Calculated properties

formula & system & method & remark & IR band intensity per simulation cell (sum over both field directions parallel to the surface) [km/mol] \\
\hline
(101)-oriented alpha-cristobalite SiO2 with 4.9 Q3 Si-OH surface sites per nm² & band of the C-H stretch of CH3 bonded to N (the lower in wavenumber of 2 such; 4 modes per cell) at the reacting site after the step O-SiMe3* + Sn(NMe2)4 → O-Sn(NMe2)3* + SiMe3(NMe2) (earlier: SiMe3(NMe2) binds at O-H and loses NMe2 as HNMe2), 1.6 nm² cell & PBEsol & not checked against measurements; the product may have lower forms; rough, from few k-points & 270 \\